Computed values

ωB97X-D3(BJ) run on gas-phase silyl group transfer between Al(CH₃)₂Cl and SiH₂Cl₂ producing Al(SiHCl₂)(CH₃)₂ and HCl finished: ΔS of reaction at 1 bar and 298 K = 1.5 J/(mol K), ΔZPVE from reactants to products = -6.9 kJ/mol
ωB97X-D3(BJ) run on the gas-phase protolysis HfCl4 + H2O2 → Hf(OOH)Cl3 + HCl finished: ΔS of reaction at 1 bar and 298 K = -2.1 J/(mol K), ΔZPVE from reactants to products = -9.0 kJ/mol
ωB97X-D3(BJ) (ωB97X-V for some structures) run on gas-phase reaction Ru(dmbd)(CO)2 + C6H5OH → RuH(OC6H5)(dmbd)(CO)2, second reactant: a molecular model of a phenolic hydroxyl; surface modeled: an oxidised carbon mask, or a resist; dmbd: 2,3-dimethylbutadiene finished: ΔS of reaction at 1 bar and 298 K = -176.2 J/(mol K), ΔZPVE from reactants to products = -6.3 kJ/mol
ωB97X-D3(BJ) run on the gas-phase reaction Mo(CO)5 + Si(NH2)4 → MoH(NHSi(NH2)3)(CO)5, second reactant: a molecular model of an amino group; surface modeled: silicon nitride (remark: the pair has a much lower bound form, so the molecule may stay on the site instead; the product's new H bridges the metal and a ligand's carbon) finished: ΔS of reaction at 1 bar and 298 K = -163.1 J/(mol K), ΔZPVE from reactants to products = -6.6 kJ/mol
ωB97X-D3(BJ) run on gas-phase protolysis Al(N(CH3)2)3 + HI → Al(N(CH3)2)2I + HN(CH3)2 finished: ΔS of reaction at 1 bar and 298 K = 37.3 J/(mol K), ΔZPVE from reactants to products = 15.8 kJ/mol
ωB97X-D3(BJ) run on protonolysis reaction AlH(CH₃)₂(g) + HCl(g) → AlH(CH₃)Cl(g) + CH₄(g) finished: ΔS of reaction at 1 bar and 298 K = -9.8 J/(mol K), ΔZPVE from reactants to products = 11.8 kJ/mol
ωB97X-D3(BJ) (ωB97X-V for some structures) run on gas-phase reaction MoCl5 + Si(NH2)4 → Mo(NHSi(NH2)3)Cl4 + HCl, second reactant: a molecular model of an amino group; surface modeled: silicon nitride (remark: the new group bends back onto the metal, which a surface may not allow) finished: ΔS of reaction at 1 bar and 298 K = -32.2 J/(mol K), ΔZPVE from reactants to products = -8.0 kJ/mol
ωB97X-D3(BJ) run on homogeneous gas reaction WOCl₄ + CH₃ → WOCl₃ + CH₃Cl (abstraction route) finished: ΔS of reaction at 1 bar and 298 K = 35.3 J/(mol K), ΔZPVE from reactants to products = 16.3 kJ/mol
ωB97X-D3(BJ) run on ligand redistribution HfF₄(g) + Si₂H₆(g) → HfHF₃(g) + SiH₃SiH₂F(g) finished: ΔS of reaction at 1 bar and 298 K = 27.1 J/(mol K), ΔZPVE from reactants to products = -0.9 kJ/mol
ωB97X-D3(BJ) run on gas-phase ligand exchange Ru(CH3)Cp(CO)2 + AlH3 → RuHCp(CO)2 + AlH2(CH3) finished: ΔS of reaction at 1 bar and 298 K = 30.5 J/(mol K), ΔZPVE from reactants to products = 1.3 kJ/mol
ωB97X-D3(BJ) run on the gas-phase abstraction Ru(EtCp)(dmpd) + H → Ru(cyclo[C(CHCH3)CHCHCHCH])(dmpd) + H2, dmpd: 2,4-dimethylpentadienyl finished: ΔS of reaction at 1 bar and 298 K = 34.1 J/(mol K), ΔZPVE from reactants to products = -12.0 kJ/mol
ωB97X-D3(BJ) run on the gas-phase protolysis WCl6 + N2H4 → W(NH2NH)Cl5 + HCl finished: ΔS of reaction at 1 bar and 298 K = -8.4 J/(mol K), ΔZPVE from reactants to products = -7.9 kJ/mol
ωB97X-D3(BJ) run on the gas-phase silylation RhCl(CO)2 + Si2Cl6 → Rh(SiCl3)(CO)2 + SiCl4 finished: ΔS of reaction at 1 bar and 298 K = -11.8 J/(mol K), ΔZPVE from reactants to products = -0.4 kJ/mol
ωB97X-D3(BJ) run on gas-phase reaction RuCp2 + Si(CH3)(OSiH3)3 → Ru(CH3)Cp + Si(OSiH3)3(cyclo[CHCHCHCHCH]), second reactant: a molecular model of a methyl; surface modeled: a low-k organosilicate finished: ΔS of reaction at 1 bar and 298 K = 48.8 J/(mol K), ΔZPVE from reactants to products = -10.2 kJ/mol
ωB97X-D3(BJ) run on gas-phase ligand exchange Al(CH3)2Cl + AlCl3 → Al(CH3)Cl2 + Al(CH3)Cl2 finished: ΔS of reaction at 1 bar and 298 K = 10.6 J/(mol K), ΔZPVE from reactants to products = 1.1 kJ/mol
ωB97X-D3(BJ) run on insertion reaction RhCl(CO)₂ + SiH₂ → Rh(SiH₂Cl)(CO)₂ in the gas phase (remark: the bond is only partly broken in the product) finished: ΔS of reaction at 1 bar and 298 K = -164.2 J/(mol K), ΔZPVE from reactants to products = 15.4 kJ/mol
ωB97X-D3(BJ) run on gas-phase addition reaction of WO₂Cl₂ with CH₃OH giving WO(CH₃O)(OH)Cl₂ finished: ΔS of reaction at 1 bar and 298 K = -161.4 J/(mol K), ΔZPVE from reactants to products = 3.7 kJ/mol
ωB97X-D3(BJ) run on homogeneous gas reaction HfF₄ + CH₃ → HfF₃ + CH₃F (abstraction route) finished: ΔS of reaction at 1 bar and 298 K = 19.1 J/(mol K), ΔZPVE from reactants to products = 18.5 kJ/mol
ωB97X-D3(BJ) run on the gas-phase abstraction Ir(MeCp)(chd) + NH2 → Ir(cyclo[C(CH2)CHCHCHCH])(chd) + NH3, chd: 1,3-cyclohexadiene finished: ΔS of reaction at 1 bar and 298 K = -1.0 J/(mol K), ΔZPVE from reactants to products = 3.8 kJ/mol
ωB97X-D3(BJ) run on homogeneous gas reaction WCl₆ + CH₃ → WCl₅ + CH₃Cl (abstraction route) finished: ΔS of reaction at 1 bar and 298 K = 30.0 J/(mol K), ΔZPVE from reactants to products = 17.7 kJ/mol
ωB97X-D3(BJ) run on gas-phase protolysis Pt(MeCp)(CH3)3 + HCOOH → Pt(HCOO)(MeCp)(CH3)2 + CH4 finished: ΔS of reaction at 1 bar and 298 K = -47.3 J/(mol K), ΔZPVE from reactants to products = -2.5 kJ/mol
ωB97X-D3(BJ) run on gas-phase reaction between SiH₄ and atomic Br yielding SiH₃ and HBr by abstraction finished: ΔS of reaction at 1 bar and 298 K = 36.0 J/(mol K), ΔZPVE from reactants to products = -10.3 kJ/mol
ωB97X-D3(BJ) run on ligand redistribution Rh(CH₂CHCH₂)(CO)₂(g) + Al(CH₃)₃(g) → Rh(CH₃)(CO)₂(g) + Al(CH₂CHCH₂)(CH₃)₂(g) finished: ΔS of reaction at 1 bar and 298 K = 24.5 J/(mol K), ΔZPVE from reactants to products = -1.1 kJ/mol
ωB97X-D3(BJ) run on insertion reaction GaF₃ + SiH₂ → Ga(SiH₂F)F₂ in the gas phase finished: ΔS of reaction at 1 bar and 298 K = -131.7 J/(mol K), ΔZPVE from reactants to products = 17.4 kJ/mol